First-principles data

Calculations on Cs3LaIn2S6 [Cm] with r2SCAN meta-GGA (remark: doubtful) yield a hole effective mass (harmonic mean over directions) of 1.723 mₑ.
With DFT (PBEsol), we obtain for AuBO2 [Cc] (remark: doubtful: two programs disagree under PBEsol) a hole effective mass (harmonic mean over directions) of 0.594 mₑ.